Computed values

Task: estimate the r2SCAN+U result for Cu3WO6 (space group Pa-3).
Answer: Cu spin moment magnitude (with SOC) 0.68 μ_B

Task: estimate the r2SCAN+rVV10 result for Cs2NbI4F2 (space group I4/mmm).
Answer: Nb spin moment magnitude (with SOC) 0.39 μ_B

Task: estimate the r²SCAN result for Sr2PaH8 (space group Immm).
Answer: Pa spin moment magnitude (with SOC) 0.66 μ_B and net spin moment μ_S from a spin-orbit calculation 0.94 μB per formula unit

Q: What does r2SCAN+U give for Ca2MnTaO6 (space group P21/c)?
A: The Mn spin moment magnitude (with SOC) is 3.31 μ_B.

Task: estimate the r2SCAN+U result for Tl2NiAsF6 (space group P-1).
Answer: Ni spin moment magnitude (with SOC) 1.74 μ_B and As spin moment magnitude (with SOC) 0.21 μ_B

Task: estimate the r²SCAN result for Fe4RuIr5 (space group P4/mmm).
Answer: Fe spin moment magnitude (with SOC) 3.11 μ_B

Q: What does r²SCAN give for Nb5VW2 (space group I4/mmm)?
A: The V spin moment magnitude (with SOC) is 1.40 μ_B.

Task: estimate the r2SCAN+rVV10 result for Cu6MnTaTe8 (space group P-4m2).
Answer: Mn spin moment magnitude (with SOC) 3.62 μ_B

Q: What does r²SCAN give for Ti2Ni2RhIrAl2 (space group P-4m2)?
A: The Ni spin moment magnitude (with SOC) is 0.69 μ_B.

Q: What does r²SCAN give for BiCuF6 (space group R-3)?
A: The Cu spin moment magnitude (with SOC) is 1.17 μ_B.

Task: estimate the r2SCAN+rVV10 result for K4Ce3ThSe8 (space group R-3m).
Answer: Ce spin moment magnitude (with SOC) 1.10 μ_B and net spin moment μ_S from a spin-orbit calculation 3.83 μB per formula unit

Q: What does r²SCAN give for NaLi3Pa2Se6 (space group C2/m)?
A: The Pa spin moment magnitude (with SOC) is 0.85 μ_B.

Task: estimate the r2SCAN+rVV10 result for Rb2Pt3USe6 (space group Fmmm).
Answer: U spin moment magnitude (with SOC) 1.78 μ_B and net spin moment μ_S from a spin-orbit calculation 1.90 μB per formula unit

Task: estimate the r²SCAN result for Co2PdPtGe2 (space group P4mm).
Answer: Co spin moment magnitude (with SOC) 1.20 μ_B

Task: estimate the r2SCAN+U result for Na2BaNpF8 (space group I-4m2).
Answer: Np spin moment magnitude (with SOC) 2.53 μ_B and net spin moment μ_S from a spin-orbit calculation 2.88 μB per formula unit

Task: estimate the r2SCAN+rVV10 result for PtF5 (space group P21/c).
Answer: Pt spin moment magnitude (with SOC) 0.23 μ_B and net spin moment μ_S from a spin-orbit calculation 0.68 μB per formula unit

Task: estimate the r²SCAN result for FeRuRhSn (space group F-43m).
Answer: Fe spin moment magnitude (with SOC) 3.40 μ_B, Ru spin moment magnitude (with SOC) 0.85 μ_B, Rh spin moment magnitude (with SOC) 0.52 μ_B and net spin moment μ_S from a spin-orbit calculation 4.68 μB per formula unit

Q: What does r²SCAN give for Li4Ce3USe8 (space group R-3m)?
A: The Ce spin moment magnitude (with SOC) is 1.03 μ_B, the U spin moment magnitude (with SOC) is 2.48 μ_B and the net spin moment μ_S from a spin-orbit calculation is 5.86 μB per formula unit.

Task: estimate the r2SCAN+rVV10 result for Rb2NpCl6 (space group Fm-3m).
Answer: Np spin moment magnitude (with SOC) 2.71 μ_B and net spin moment μ_S from a spin-orbit calculation 2.87 μB per formula unit

Task: estimate the r²SCAN result for Ir2O5 (space group C2/c).
Answer: Ir spin moment magnitude (with SOC) 0.16 μ_B

Q: What does r²SCAN give for CuIrTeO6 (space group P-31c)?
A: The Cu spin moment magnitude (with SOC) is 0.62 μ_B, the Ir spin moment magnitude (with SOC) is 0.44 μ_B and the net spin moment μ_S from a spin-orbit calculation is 1.80 μB per formula unit.

Task: estimate the r²SCAN result for ScFePt6 (space group P4/mmm).
Answer: Fe spin moment magnitude (with SOC) 3.62 μ_B and net spin moment μ_S from a spin-orbit calculation 5.05 μB per formula unit

Task: estimate the r²SCAN result for Li3Np2TiS6 (space group C2/m).
Answer: Np spin moment magnitude (with SOC) 3.41 μ_B and Ti spin moment magnitude (with SOC) 0.93 μ_B

Task: estimate the r²SCAN result for Ca3Pa2PuN6 (space group C2/m).
Answer: Pa spin moment magnitude (with SOC) 0.14 μ_B and Pu spin moment magnitude (with SOC) 4.12 μ_B